- triclinic GaS2 in P-1, isolated sheet, 3 layers: HISS electron affinity χ 3.46 eV
- (010)-oriented monoclinic CLa6O5 surface in C2/m, 5.5 Å film: DFT-PBEsol specific surface energy 1.27 J/m²